DFT results

formula; space group; system; method; remark; result
Ba3NiRu2Ir3As6; F222; +2.4% biaxial strain in the (100) plane, other dimensions held; hybrid DFT (HSE06); -; "density of states within about 0.4 eV of the Fermi energy 0.448 states/eV per atom; strain energy E_s 13.46 meV per atom; average in-plane stress (tensile positive) 3.863 GPa"
Ba2CoB2O6; R-3m; +1.2% (0001) biaxial strain; DFT (PBEsol); doubtful: the average over energy may be far from the value at the Fermi level itself, and can even change the other way; density of states within about 0.4 eV of the Fermi energy 0.333 states/eV per atom
VSn2PtS8; P2/m; -; SCAN+rVV10; -; "density of states within about 0.4 eV of the Fermi energy 0.276 states/eV per atom; spin polarization P close to the Fermi level 54.33 %; maximum local spin moment 1.327 μB"
TaTi2Si3C6; P3m1; -; MGGAC; -; density of states within about 0.4 eV of the Fermi energy 0.238 states/eV per atom
NbS2; P-6m2; -; DFT (LDA); -; density of states within about 0.4 eV of the Fermi energy 0.720 states/eV per atom
MnNi4Au; P-1; -; hybrid DFT (HSE06); not the ground state; "density of states within about 0.4 eV of the Fermi energy 0.289 states/eV per atom; spin polarization P close to the Fermi level -22.06 %; maximum local spin moment 4.223 μB"
Hf2Ti7C6; P1; -; DFT (PBEsol); -; density of states within about 0.4 eV of the Fermi energy 0.556 states/eV per atom
Ti4CoCu8Al3; P4/mmm; -1.6% (001) biaxial strain; hybrid DFT (HSE06); doubtful: the cells may be in different spin or electronic states, so their differences needn't come from the stated change; "density of states within about 0.4 eV of the Fermi energy 0.387 states/eV per atom; spin polarization P close to the Fermi level 6.72 %; maximum local spin moment 2.221 μB"
Nb2CrFe3; P63/mmc; +1.2% uniaxial strain along [0001]; HISS; -; "density of states within about 0.4 eV of the Fermi energy 0.436 states/eV per atom; spin polarization P close to the Fermi level 48.52 %; maximum local spin moment 3.024 μB"
Cr3AgSe8; C2/m; magnetic ordering: ferromagnetic; r2SCAN+rVV10; -; "density of states within about 0.4 eV of the Fermi energy 0.393 states/eV per atom; spin polarization P close to the Fermi level 49.69 %; maximum local spin moment 3.141 μB"
BaSrAg2PSb; Imm2; at the lattice parameters of BaSrAg2AsSb; DFT (LDA); -; density of states within about 0.4 eV of the Fermi energy 0.107 states/eV per atom
Pd2Ni13; P-1; at the lattice parameters of Pd2Cu13; DFT (PBEsol); -; "density of states within about 0.4 eV of the Fermi energy 1.570 states/eV per atom; spin polarization P close to the Fermi level -69.10 %; maximum local spin moment 0.715 μB"
Ga5Al3Bi8; Amm2; at the lattice parameters of Ga5Al3Sb8; TPSS; -; density of states within about 0.4 eV of the Fermi energy 0.059 states/eV per atom
Ti2NbCo6Ni3; R3m; -; DFT (r2SCAN); -; "density of states within about 0.4 eV of the Fermi energy 0.939 states/eV per atom; shear modulus (VRH average) 117.5 GPa; E_VRH 302.0 GPa; elastic tensor component C11 396.9 GPa; elastic tensor component C12 159.5 GPa; elastic tensor component C13 139.2 GPa"
WNbSeTe3; P3m1; -; rev-vdW-DF2; -; density of states within about 0.4 eV of the Fermi energy 0.517 states/eV per atom
Mn3FePt2Ni6; Pmm2; -; hybrid DFT (HSE06); -; "density of states within about 0.4 eV of the Fermi energy 0.287 states/eV per atom; spin polarization P close to the Fermi level -32.24 %; maximum local spin moment 4.023 μB"
SnPt4S7Se3; P3m1; at 3 GPa; r2SCAN+D3(BJ); -; density of states within about 0.4 eV of the Fermi energy 0.111 states/eV per atom
FeCoMn; Pnma; +1% [010] uniaxial strain; TM; -; density of states within about 0.4 eV of the Fermi energy 1.263 states/eV per atom
Zr4In2AlGa; Cmmm; -1% biaxial strain in the (001) plane; r2SCAN+D3(BJ); doubtful: the average over energy may be far from the value at the Fermi level itself, and can even change the other way; density of states within about 0.4 eV of the Fermi energy 0.594 states/eV per atom
ScAg2O4; I4_1/a; +2% (001) biaxial strain; DFT (r2SCAN); doubtful: the average over energy may be far from the value at the Fermi level itself, and can even change the other way; density of states within about 0.4 eV of the Fermi energy 0.509 states/eV per atom
Ca2Ag7AuP4; Pm; -1.2% (001) biaxial strain; hybrid DFT (HSE06); -; density of states within about 0.4 eV of the Fermi energy 0.107 states/eV per atom
Au6Sn5; C2/c; -; AM05; -; density of states within about 0.4 eV of the Fermi energy 0.363 states/eV per atom
Ta4MoFe3; I4/mmm; -; DFT (PBEsol); -; "density of states within about 0.4 eV of the Fermi energy 0.766 states/eV per atom; spin polarization P close to the Fermi level 38.81 %; maximum local spin moment 1.071 μB"
Ba3Sr3Ir3Al2Ga; Cm; +0.8% [010] uniaxial strain; HSEsol; -; "density of states within about 0.4 eV of the Fermi energy 0.660 states/eV per atom; strain energy E_s 0.297 meV per atom; σ_uniaxial (tensile > 0) 0.318 GPa"